First-principles data

transition-state theory on r2SCAN+rVV10 run on Ru(0001) (clean surface), reaction C4H11O3Si* + H2 → Si(nBu)(OH)3 + H* at a full inhibitor layer of butyltrihydroxysilane (bound by Si(nBu)(OH)3 → SiC4H11O3* + ½ H2; 5.1 per nm²), surface cell area 1.57 nm², p = 10 Pa (remark: this method missed its lab check on layers' densities and losses) finished: Arrhenius activation energy of the reaction from the adsorbed state (250 °C) = 0.60 eV, log10 of the prefactor of the reaction from the adsorbed state in s⁻¹ (250 °C) = 12.9, log10 of the rate constant of the reaction from the adsorbed state in s⁻¹ (250 °C) = 7.1, log10 of the reaction probability per collision (250 °C) = -11.5
transition-state theory on rev-vdW-DF2//r2SCAN+rVV10 run on a-SiO2 (4.1 OH/nm²), bis(1-dimethylamino-2-propoxo)copper adsorbed, surface cell area 1.45 nm², p = 10 Pa (remark: not checked against measurements; one patch of a glass that a learned potential made; the slab has a lower form) finished: log10 of the equilibrium fractional coverage by the intact molecule, ignoring reactions (250 °C) = 0.0
rev-vdW-DF2//r2SCAN+rVV10 run on W(110) (clean surface), reaction MoCp2H2 → MoH(C5H5)2* + H* (MoCp2H2 = bis(cyclopentadienyl)dihydridomolybdenum) at a full inhibitor layer of aniline (bound by aniline → C6H6N* + ½ H2; 2.7 per nm²), A = 1.48 nm² per cell (remark: not checked against measurements; a higher saddle may lie on the way; from a constrained structure, not a true saddle; other bonds change too; the inhibitors move aside, over an unknown barrier; the top may be a constrained point on the way into the layer) finished: transition-state energy (relative to the separated reactants) = 0.27 eV, shift of the transition-state energy by the inhibitor (inhibited less uninhibited surface, each at its best site) = 4.75 eV
transition-state theory on HSE06-D3(BJ)//r2SCAN+rVV10 run on amorphous WO3 with 4.1 OH per nm² (a model of tungsten's native oxide), carrying the product of O-H* + Mo(MeCp)(CO)2(NO) → O-Mo(CO)2(NO)* + MeCpH, reaction Mo(CO)2(NO)* + H2 → Mo(CO)(NO)(H2)* + CO, surface cell area 1.46 nm², p = 10 Pa (remark: not checked against measurements; an approximate top, which may be no true saddle; includes a rearrangement of the surface; one patch of a glass that a learned potential made; the precursor's own reaction is doubtful) finished: Arrhenius activation energy of the reaction from the adsorbed state (250 °C) = 1.35 eV, log10 of the rate constant of the reaction from the adsorbed state in s⁻¹ (250 °C) = 1.4
transition-state theory on r2SCAN+rVV10 run on amorphous MoO3 with 4.1 OH per nm² (a model of molybdenum's native oxide), reaction O-H* + Ru(tmm)(CO)3 → O-Ru(CO)3(tmm·H)* (Ru(tmm)(CO)3 = tricarbonyl(trimethylenemethane)ruthenium) at a full inhibitor layer of aniline (bound by aniline + OH* → C6H6N* + H2O; 2.7 per nm²), 1.46 nm² cell, gas at 10 Pa (remark: not checked against measurements; a surface atom is drawn up, over an unknown barrier; from a constrained structure, not a true saddle; one patch of a glass that a learned potential made; with estimated vibrations) finished: log10 of the prefactor of the reaction from the adsorbed state in s⁻¹ (250 °C) = 13.2, log10 of the rate constant of the reaction from the adsorbed state in s⁻¹ (250 °C) = 0.1
transition-state theory on rev-vdW-DF2//r2SCAN+rVV10 run on TiN(111), with a full layer of O in the places of the next N, and H on one O in three, carrying the product of O-H* + Ru(dmbd)(CO)3 → O-Ru(CO)3(dmbd·H)*, reaction Ru(CO)3(dmbd·H)* + H2 → Ru(CO)2(dmbd·H)(H2)* + CO, surface cell area 0.93 nm², p = 10 Pa (remark: not checked against measurements; includes a rearrangement of the surface) finished: Arrhenius activation energy of the reaction from the adsorbed state (250 °C) = 0.70 eV, log10 of the rate constant of the reaction from the adsorbed state in s⁻¹ (250 °C) = 7.2
HSE06-D3(BJ)//r2SCAN+rVV10 run on Si(100)(2×1) saturated with one OH/H pair per dimer (all OH on one side of the row), reaction Si-H* + MoCl5 → Si-Cl* + MoHCl4, A = 1.18 nm² per cell (remark: r2SCAN+rVV10 missed its lab check on barriers; a lower path may exist; a lower, reacted state exists; includes a surface proton's move) finished: activation barrier (from the adsorbed state) = 1.27 eV
transition-state theory on optB88-vdW//r2SCAN+rVV10 run on amorphous Si3N4 with 4.3 NH2 and 4.3 NH per 100 Å² of surface, reaction N-H* + Hf(NMe2)4 → N-Hf(NMe2)3* + HNMe2 (Hf(NMe2)4 = tetrakis(dimethylamido)hafnium) at a full inhibitor layer of pinacolborane (bound by HBpin + H* → BC6H12O2* + H2; 1.7 per nm²), surface cell area 1.16 nm², p = 10 Pa (remark: not checked against measurements; its edge-sharing tetrahedra may be unusually reactive; one patch of a glass that a learned potential made; the slab has a lower form; with estimated vibrations) finished: Arrhenius activation energy of the reaction from the adsorbed state (250 °C) = 1.51 eV, log10 of the rate constant of the reaction from the adsorbed state in s⁻¹ (250 °C) = -7.6, log10 of the reverse rate constant in s⁻¹ (250 °C) = 10.7, log10 of the reaction probability per collision (250 °C) = -16.5
transition-state theory on optB88-vdW//r2SCAN+rVV10 run on amorphous Al2O3 with 7.2 OH per nm², reaction O-[C3H9Si]* + InCp → O-In* + [C3H9Si]C5H5 (InCp = (cyclopentadienyl)indium) at a full inhibitor layer of (dimethylamino)trimethylsilane (bound by SiMe3(NMe2) + H* → SiC3H9* + C2H7N; 2.7 per nm²), 1.11 nm² cell, gas at 10 Pa (remark: not checked against measurements; an unconfirmed saddle; one patch of a glass that a learned potential made; the slab has a lower form; with estimated vibrations) finished: log10 of the rate constant of the reaction from the adsorbed state in s⁻¹ (250 °C) = -10.4
transition-state theory on HSE06-D3(BJ)//r2SCAN+rVV10 run on a-HfO2 (6.7 OH/nm²), reaction O-[C3H9Si]* + ZnEt2 → O-ZnEt* + [C3H9Si]Et (ZnEt2 = diethylzinc) at a full inhibitor layer of (dimethylamino)trimethylsilane (bound by SiMe3(NMe2) + H* → SiC3H9* + C2H7N; 2.5 per nm²), less one molecule per cell,, surface cell area 1.19 nm², p = 10 Pa (remark: not checked against measurements; one patch of a glass that a learned potential made; with estimated vibrations) finished: log10 of the net rate per site in s⁻¹, ignoring competing reactions (150 °C) = -13.8, log10 of the net rate per site in s⁻¹, ignoring competing reactions (250 °C) = -11.2, log10 of the net rate per site in s⁻¹, ignoring competing reactions (350 °C) = -9.5
r2SCAN+rVV10 run on Mo(110) (clean surface), reaction HfCp2Me2 → Hf(C5H5)2Me* + Me* (HfCp2Me2 = bis(cyclopentadienyl)dimethylhafnium), A = 1.12 nm² per cell (remark: not checked against measurements; other bonds change too) finished: reaction energy (from the separated reactants to the adsorbed products) = -2.35 eV
optB88-vdW//r2SCAN+rVV10 run on Cu(111) (clean surface), reaction TiBr4 → TiBr3* + Br* at a full inhibitor layer of aniline (bound by aniline → C6H6N* + ½ H2; 5.4 per nm²), A = 1.48 nm² per cell (remark: not checked against measurements; a surface atom is drawn up, over an unknown barrier; the inhibitors move aside, over an unknown barrier; the top may be a constrained point on the way into the layer; the top of the way in, as none of the reaction's own was located) finished: transition-state energy (relative to the separated reactants) = 2.52 eV, shift of the transition-state energy by the inhibitor (inhibited less uninhibited surface, each at its best site) = 3.73 eV